Calculated properties

Within r2SCAN, amorphous indium gallium oxide (In:Ga = 1:1 in atomic ratio) with interstitial oxygen (mean across sites) (remark: a learned potential made the glass; not checked against measurements; it may sooner change its charge at most sites; a lower hop is often missed) is found to have a lowest single-hop barrier (charge 0, the O-O bond passes to another pair of O) of 0.90 eV. Within HSE06 on r²SCAN geometries, a Ga atom (neighbours O at 1.83, 1.89, 1.97, 1.99 and 2.02 Å; nearest metal Ga at 2.81 Å; 6.76 Å from the defect) at an O vacancy holding one H (charge 0; as H on metal; the missing O was bonded to 2 Ga and 1 Zn; nearest metals Zn at 1.8 Å, Ga at 2.0 Å, Ga at 2.8 Å, Ga at 3.7 Å and Ga at 4.0 Å) in amorphous InGaZnO4 of low density (5.24 g/cm³) (remark: not checked against measurements; a learned potential made the glass; this method's Ga and In couplings were 30 to 70% too small in two measured radicals; the isotropic part lacks core polarization; this form is never the stable one in HSE06) is found to have an isotropic ⁶⁹Ga hyperfine coupling of 56.6 MHz, a principal ⁶⁹Ga hyperfine value (smallest in size) of 54.4 MHz, a principal ⁶⁹Ga hyperfine value (middle in size) of 55.0 MHz and a principal ⁶⁹Ga hyperfine value (largest in size) of 60.4 MHz. Within HSE06, an O atom (bonded to 2 Si at 1.60 to 1.70 Å with an angle of 132°; 3.4 Å from the defect's centre; 1.7 Å into the Si0.5Ge0.5 from the interface) at interstitial H (charge -1; 3.3 Å into the Si0.5Ge0.5 from the interface) in a stack of Si0.5Ge0.5(001)/SiO2 heterostructure with the Si0.5Ge0.5 epitaxially strained to Si (remark: one small model of the interface; the alloy is an ordered stand-in) is found to have an intrinsic-atomic-orbital (IAO) charge of O (ground state) of -0.95 e. Bismuth substituting for niobium in ferroelectric LiNbO3 (R3c, no. 161) was studied in r2SCAN (remark: this charge state isn't settled), where its Bader charge of the Bi atom (defect charge +4) equals 2.56 e. a regular Si-O bond near the interface of nitrided SiO2 on Si(001) (0.9 Å into the amorphous SiO2 from interface 1, total charge 0, reaction: among the atoms of Si-O + HF, a step that breaks F-H and forms Si-F and O-H) was studied in r²SCAN+rVV10 (remark: one path at one site in one model; a more direct path may be much lower; not checked against measurements), where its forward barrier equals 1.62 eV and its reverse barrier equals 0.63 eV. a Si vacancy near the Si3N4/Si(001) interface (1.2 Å from interface 1 on the Si side) was studied in HSE06 (remark: one site in one model; shallow levels aren't counted; includes a wider rearrangement of the stack; the carrier is trapped on other atoms nearby; its rebonding leaves an atom further out short of a bond), where its stable charge with the Fermi level at the VBM of Si equals 0.00 e and its stable charge with the Fermi level at the CBM of Si equals -2 e. thermal ALD of Ir on Ir(100) from Ir(acac)(CO)2, then O2, then H2 (doses: 10 Pa for 2 s then 100 Pa for 10 s then 100 Pa for 10 s, with 5 s purges, acac: acetylacetonate) was studied in a mean-field microkinetic model on optB88-vdW//rev-vdW-DF2 (worse than guessing on published processes) (remark: this model missed its lab check; the model has no sink for the precursor's carbon, so any that stays limits growth; self-limited growth; the outcome rests on a by-product's vapour pressure, which is very unsure), where its net Ir growth per cycle (400 °C) equals 0.47 atoms/nm². Within HSE06, an O-vacancy center plus extra H in the near-interface region of the HfO2/Si(001) structure (interface 1 (upper Si(001) against HfO2) + 6.5 Å into a-HfO2) (remark: one site in one model; the passivant doesn't stay bonded at the defect; its depth differs with its charge) is found to have a net spin moment (charge state +3) of 0.00 μB, a length of the H atom's shortest bond, to O (charge state +3) of 0.979 Å and an intrinsic atomic orbital (IAO) charge of the H atom (charge state +3) of 0.37 e. adsorbed MoF6 on fluorinated bixbyite-phase In2O3(111) with a bridging F density of 3.4 nm⁻² (0.56 intact molecules per nm²) was studied in RPBE-D3//r²SCAN+rVV10 (remark: not checked against measurements; at best metastable, as a reacted form is lower in r2SCAN+rVV10; a bond of the surface opens), where its adsorption energy (negative if bound) equals -0.52 eV. The reaction Ta-O + HCl → Ta-Cl + H-O of one molecule with one Ta-O bond in Ta2O5 in non-crystalline form (at a typical Ta–O–Ta linkage of 141°, breaking bond 1.9 Å, target Ta bonded to 6 O, leaving O to 2 Ta) was studied in rev-vdW-DF2 on r²SCAN+rVV10 geometries (remark: the same calculation in r2SCAN+rVV10 missed its lab check on reaction energies; a learned potential made the glass; other bonds change too; the search is unsure in glasses with a metal; the molecule splits at another bond first; the attacked bond doesn't fully break), where its reaction energy (from the free gas and the empty glass, negative if favourable) equals 1.17 eV. Within harmonic transition-state theory on rev-vdW-DF2, the reaction HF* → F* + H* on Si-terminated PtSi(011) (axes b < a < c) precovered with 5.7 F per nm² (lateral cell area: 1.58 nm²) (remark: this method missed its lab check on clean surfaces' barriers; the surface itself rearranges; counts from the reactant's rearranged layer; the top may be too high, as its layer is in a higher form than the reactant's) is found to have a log10 of the reaction probability per collision from the gas (300 °C, if the layer doesn't block it) of -9.5. Tantalum substituting for silicon in 4H-SiC (4H polytype, charge -1, spin 1, on the quasi-cubic site of Si, about C3v symmetry, nucleus: Si with 4 C at 1.83 to 1.90 Å, 3.14 Å from the atom with the most spin, mean of 6 alike) was studied in DD-PBE0 on HSE06 geometries, where its net spin on the atom (in its Voronoi cell) equals 0.023 electrons. Within r²SCAN+rVV10//rev-vdW-DF2, MoO2Br2* → MoO2Br* + Br* on the Si-terminated tetragonal MoSi2(112) surface with 6.5 CH3/nm² preadsorbed (lateral cell area: 1.24 nm²) (remark: the same calculation in rev-vdW-DF2 missed its lab check on clean surfaces' barriers; the surface itself rearranges; the layer rearranges into a higher form than its reference, and a lower one may exist; it may split as it lands; the layer has a lower arrangement that the search missed; the saddle has no imaginary mode on a rigid slab; may include a further rebuilding of the surface) is found to have an activation barrier from the adsorbed reactant of 0.47 eV. Y on In's site in wurtzite InN (P63mc) (neutral, 1e20 defects/cm³, averaged over directions) was studied in r²SCAN + T-matrix and Boltzmann transport (remark: this method missed its lab check), where its lattice thermal conductivity at 300 K (with only the defect's mass change) equals 103 W/(m K) and its lattice thermal conductivity at 300 K (with only the defect's force-constant change) equals 95.3 W/(m K). Within PBEsol on HSE06 geometries, a complex of lithium substituting for gallium and aluminum substituting for gallium in β-Ga2O3 (charge +1, spin 3/2, on the Ga site with 4 O at a mean 1.84 Å and the Ga site with 6 O at a mean 2.00 Å, about C1 symmetry, nucleus: Ga with 4 O at 1.82 to 1.89 Å, 3.64 Å from the atom with the most spin) (remark: the ground state is unsure; the sign means little, as η is near 1) is found to have a quadrupole coupling eQVzz/h of ⁶⁹Ga of 18.0 MHz. Within r²SCAN+rVV10, the etch step (*O)2Si(OH)2 + HF(g) + NH3(g) → (*O)2SiF(OH) + H2O(g) + NH3(g) (HF replacing OH, with NH3 as the proton's relay) on amorphous SiO2 with 4.1 OH per nm² (at a site where one Si atom starts bonded to O at 1.60, O at 1.63, O at 1.64, O at 1.64 Å, 1.45 nm² cell) (remark: not checked against measurements; one patch of a glass that a learned potential made; one site of one small amorphous model; the surface is metastable, as it has a lower form) is found to have a reaction energy (from the separated reactants to the separated products) of -0.26 eV, a reaction energy (from the separated reactants to the separated products, at the best site found) of -0.31 eV, a reaction energy (from the separated reactants to the adsorbed products, before desorption) of -1.25 eV and a desorption energy of both gaseous products of 0.99 eV.